{"formula": "rhombohedral ordered Ba0.5Sr0.5O", "sg": "R-3m, no. 166", "xc": "r²SCAN", "G [GPa]": 46, "Young's modulus [GPa]": 117}
{"formula": "orthorhombic palladium phosphide sulfide (PdPS)", "sg": "Pbcn, no. 60", "xc": "r²SCAN+rVV10", "G [GPa]": 33, "Young's modulus [GPa]": 85}
{"formula": "tetragonal Al2CS", "sg": "I-42d, no. 122", "xc": "r²SCAN", "G [GPa]": 75, "Young's modulus [GPa]": 186}
{"formula": "rhombohedral MgAg3Au2", "sg": "R32, no. 155", "xc": "r²SCAN", "G [GPa]": 31, "Young's modulus [GPa]": 84}
{"formula": "Y2Rh2Ga", "sg": "Immm", "xc": "r²SCAN", "G [GPa]": 34, "Young's modulus [GPa]": 93}
{"formula": "ZrNbB2", "sg": "Amm2", "xc": "r²SCAN", "G [GPa]": 172, "Young's modulus [GPa]": 410}
{"formula": "Gd3NCl6", "sg": "P-1", "xc": "r²SCAN", "G [GPa]": 21, "Young's modulus [GPa]": 53}
{"formula": "hexagonal Sc3CuAl3Ge2", "sg": "P-62m, no. 189", "xc": "r²SCAN+rVV10", "G [GPa]": 69, "Young's modulus [GPa]": 170}
{"formula": "cubic NiGaSn", "sg": "F-43m, no. 216", "xc": "r²SCAN", "G [GPa]": 45, "Young's modulus [GPa]": 118}
{"formula": "tetragonal In2BiSe", "sg": "P4/mmm, no. 123", "xc": "r²SCAN+rVV10", "G [GPa]": 27, "Young's modulus [GPa]": 71}
{"formula": "Ca3NCl3", "sg": "P21/m", "xc": "r²SCAN", "G [GPa]": 24, "Young's modulus [GPa]": 60}
{"formula": "hexagonal Nb4VS8", "sg": "P63/mmc, no. 194", "xc": "r²SCAN", "G [GPa]": 65, "Young's modulus [GPa]": 156}
{"formula": "orthorhombic Mn2Rh", "sg": "Cmcm, no. 63", "xc": "r²SCAN+rVV10", "G [GPa]": 85, "Young's modulus [GPa]": 211}
{"formula": "NaZrNi", "sg": "Cmcm", "xc": "r²SCAN", "G [GPa]": 18, "Young's modulus [GPa]": 46}
{"formula": "scheelite-type barium tungstate", "sg": "I41/a, no. 88", "xc": "r²SCAN+rVV10", "G [GPa]": 27, "Young's modulus [GPa]": 71}
{"formula": "orthorhombic LaSn2", "sg": "Cmmm, no. 65", "xc": "r²SCAN", "G [GPa]": 28, "Young's modulus [GPa]": 70}